At the r2SCAN level, layered hexagonal (held flat) GaN with Gd on 33.3% of the cation sites (clamped to the wurtzite phase's (0001) plane at +1% biaxial strain, one quasi-random Ga32Gd16N48 cell) (remark: not checked against measurements) shows a lattice parameter a of 3.447 Å and a c lattice parameter of 5.261 Å.

At the HSE06 on r²SCAN geometries level, an O atom (bonded to 4 Zn; 3.24 Å from the defect) at an O vacancy (charge 0; the missing O was bonded to 2 In and 1 Zn; nearest metals In at 1.7 Å, In at 2.2 Å, Zn at 2.4 Å, In at 3.0 Å and In at 3.1 Å) in a-InGaZnO (In:Ga:Zn = 2:1:3) (remark: such values missed their lab check; a learned potential made the glass) shows a ¹⁷O quadrupole coupling C_Q (eQV_zz/h) of 3.04 MHz.

At the ωB97M-V/SMD//B3LYP-D4 level, wet-etch cleavage of the Si-C bond of SiF₃-CH₂Cl by HF₂⁻ in water (cluster stand-in for an as-deposited or plasma-exposed low-k film) (3 additional explicit water molecules, 1 M etchant, associative mechanism) (remark: this method missed its lab check) shows an electronic energy of the pre-reaction complex with respect to the separated reactants of -23.9 kJ mol⁻¹, an electronic energy of INT1 (adduct) relative to the isolated reactants of -83.3 kJ mol⁻¹, an electronic energy of transition state 2 with respect to the isolated reactants, Si-F formation and H transfer of -64.5 kJ mol⁻¹, a ΔE_elec of INT2 (adduct) vs. separated reactants of -91.1 kJ mol⁻¹, a ΔE_elec of TS3 relative to the reactant asymptote, Si-C bond rupture and 2 H transfers of 7.6 kJ mol⁻¹ and an E_elec(PC) rel. to isolated reactants of -223.1 kJ mol⁻¹.

According to PBEsol, the band of the Si-O stretch of O bonded to three Mo and Si (mixed with the symmetric Mo-O stretch of O bonded to three Mo and Si; one mode per cell) at the reacting site after the step SiMe3(NMe2) → SiMe3* + NMe2* on (2×1)-O on Mo(110), 0.5 ML, threefold hollow adsorption (simulation cell of 1.1 nm²) (remark: not checked against measurements; the product may have lower forms) has an IIR per cell (E ⊥ surface) of 58 km/mol.

According to HSE06, a Ge vacancy near the Al₂O₃/Ge(001) interface (4.7 Å into the Ge from interface 1 (upper Ge(001) face against Al₂O₃), 4 Ge-bonded site, EF at VBM(Ge), Ge reservoir) (remark: one site in one model; includes a wider rearrangement of the stack; not converged with the cell's size; not checked against measurements) has a formation energy, charge state -4 of 4.26 eV.

According to r2SCAN, an O vacancy with added S near the interface of amorphous La2O3 on amorphous SiO2 (0.5 Å into the amorphous La2O3 from interface 1) (remark: one site in one model; a metastable level in HSE06; includes a wider rearrangement of the stack; the same calculation in HSE06 missed its lab check) has a (+2/+1) charge transition level above the a-La₂O₃ VBM of 1.49 eV.

At the LAK on r²SCAN geometries level, an In atom (bonded to 6 O; 3.45 Å from the defect) at an O vacancy holding two H (charge +2; as one H on metal and a hydroxyl; the missing O was bonded to 2 In, 1 Ga and 1 Zn; nearest metals In at 2.2 Å, Zn at 2.2 Å, In at 2.3 Å, Ga at 2.3 Å and In at 3.4 Å) in amorphous In-Ga-Zn oxide (In:Ga:Zn = 5:1:3) (remark: such values missed their lab check, which had only other elements; a learned potential made the glass; the sign means little, as η is near 1) shows a ¹¹⁵In C_Q of 172 MHz.

At the HSE06 level, a defect pair of a Cd substitutional on Ga and the N vacancy (Cd_Ga–V_N) in hexagonal gallium mononitride (charge-state-specific ground-state geometry) (remark: not checked against measurements) shows a (2+/0) defect level above the top of the valence band of 0.64 eV, a dε(+2/0)/dP, referenced to the VBM of -38 meV/GPa and a pressure coefficient of EC − ε(+2/0) of 77 meV/GPa.

According to DD-r²SCAN, interstitial Ca (Caᵢ) in red copper oxide [No. 224] (most stable configuration on the diffusion path) (remark: a rival form or path lies close; not checked against measurements) has a relaxation volume at charge +2, Fermi level at the top of the valence band of 10.7 Å^3 and a V_rel (q = +2, EF = CBM) of 17.3 Å^3.

According to RPBE at r²SCAN's lattice, a defect pair of a N substitutional on O and a Ti substitutional on Hf (N_O–Ti_Hf) in hafnium zirconate [No. 7] (polar orthorhombic phase, Hf and Zr in alternate (001) planes, charge +3, at a 3-fold site of O, C1 symmetry, local vibrational mode: the only one) (remark: its lab check passed, but had no case like this) has a ν_harm of 922 cm^-1.

According to TASK, interstitial H near the interface of non-crystalline Al₂O₃ on β-Ga₂O₃(2̄01) (depth of 4.2 Å in amorphous Al₂O₃ from interface 2, 1 O neighbor(s) in charge state +1, 2 Al neighbor(s) in charge state -1) (remark: one site in one model; shallow levels aren't counted) has a stable charge across the gap of β-Ga2O3 of 1 e.

At the r²SCAN with semicore states level, an In atom (bonded to 6 O at 2.10 to 2.27 Å) in a-InGaZnO (In:Ga:Zn = 5:1:6) (undefected host, quenched structure no. 6) (remark: such values missed their lab check, which had only other elements; a learned potential made the glass) shows a ¹¹⁵In C_Q of -72 MHz.